First-principles data

formula	symmetry	method	remark	ZrMoGe–TiMoGe mixing energy (Pnma endmembers as reference) [meV/atom]
ZrTi3Mo4Ge4	Pm	LDA	doubtful: it includes the strain energy of another functional's geometry	10.43